Simulation summary

* Cd3Zn3S4Te2 [P3m1], Sb substituting for Te (site 2 of 2), 1 in 8: GGA-PBEsol (remark: doubtful: the moment doesn't fit the electron count, so bands are partly filled on this k-mesh) net spin magnetic moment per cell 0.556 Bohr magnetons, largest local spin magnetic moment μ_spin 0.124 Bohr magnetons
* Rb₂SSb₂Se₃ [P1], P-for-Se substitution (PSe) (site 1 of 3), 1 in 12: r²SCAN+rVV10 net spin magnetic moment per cell 1 Bohr magnetons, largest local spin magnetic moment μ_spin 0.287 Bohr magnetons
* wolframite-type FeNbO₄, neutral vacant Fe site (VFe), 24-atom cell: GGA-PBEsol net spin magnetic moment per cell 10 Bohr magnetons, largest local spin magnetic moment μ_spin 3.888 Bohr magnetons
* Cd₃Mg₂Se₅ [Cm], Bi-for-Se substitution (BiSe) (site 1 of 5), 1 in 15: DFT-LDA (remark: doubtful) net spin magnetic moment per cell 0.325 Bohr magnetons, largest local spin magnetic moment μ_spin 0.138 Bohr magnetons
* S₂Sn [R-3m], Fe-for-Sn substitution (FeSn) (site 1 of 2), 1 in 12: r²SCAN net spin magnetic moment per cell 2 Bohr magnetons, largest local spin magnetic moment μ_spin 2.284 Bohr magnetons
* Br₅Fr₂Na₃ [C2/m], neutral O interstitial defect (Oᵢ), 30-atom cell: LAK net spin magnetic moment per cell 2 Bohr magnetons
* Al₄As₃GaP₂ [Imm2], neutral vacant Al site (VAl) (site 2 of 4), 30-atom cell: GGA-PBEsol (remark: doubtful: the moment doesn't fit the electron count, so bands are partly filled on this k-mesh) net spin magnetic moment per cell 0.565 Bohr magnetons, largest local spin magnetic moment μ_spin 0.097 Bohr magnetons
* Zn2PBr [I-42d], neutral P-on-Br antisite, 32-atom cell: DFT-LDA (remark: doubtful: the moment doesn't fit the electron count, so bands are partly filled on this k-mesh) net spin magnetic moment per cell 0.663 Bohr magnetons, largest local spin magnetic moment μ_spin 0.077 Bohr magnetons
* HfN₄O₆Ti₅ [Cm], Si-for-N substitution (SiN) (site 1 of 4), 1 in 12: GGA-PBEsol net spin magnetic moment per cell 1 Bohr magnetons, largest local spin magnetic moment μ_spin 0.257 Bohr magnetons
* Li₂O [P4₂/mnm], N-for-O substitution (NO), 1 in 8: WC net spin magnetic moment per cell 1 Bohr magnetons, largest local spin magnetic moment μ_spin 0.754 Bohr magnetons
* α-MoNiO₄, Ti-for-Mo substitution (TiMo) (site 1 of 2), 1 in 4: r²SCAN net spin magnetic moment per cell 6 Bohr magnetons, largest local spin magnetic moment μ_spin 1.627 Bohr magnetons
* Ga₂InP₃ [P3m1], neutral vacant Ga site (VGa) (site 3 of 4), 36-atom cell: GGA-PBEsol (remark: doubtful: the moment doesn't fit the electron count, so bands are partly filled on this k-mesh) net spin magnetic moment per cell 0.817 Bohr magnetons, largest local spin magnetic moment μ_spin 0.067 Bohr magnetons
* YBiO3 [C2/c], Zn substituting for Bi, 1 in 8: optPBE-vdW net spin magnetic moment per cell 1 Bohr magnetons, largest local spin magnetic moment μ_spin 0.238 Bohr magnetons
* Ruddlesden–Popper Ba₃O₇Sn₂, Fe-for-Sn substitution (FeSn), 1 in 4: r²SCAN+rVV10 net spin magnetic moment per cell 4 Bohr magnetons, largest local spin magnetic moment μ_spin 3.292 Bohr magnetons
* Mg2Cd3Zn3S8 [Pm], Cu substituting for Mg (site 2 of 2), 1 in 4: r²SCAN+D3(BJ)-ATM (remark: doubtful: the moment doesn't fit the electron count, so bands are partly filled on this k-mesh) net spin magnetic moment per cell 0.824 Bohr magnetons, largest local spin magnetic moment μ_spin 0.356 Bohr magnetons
* chalcopyrite MgP₂Si [I-42d], Re-for-Mg substitution (ReMg), 10% Re: GGA-PBEsol net spin magnetic moment per cell 1 Bohr magnetons, largest local spin magnetic moment μ_spin 0.298 Bohr magnetons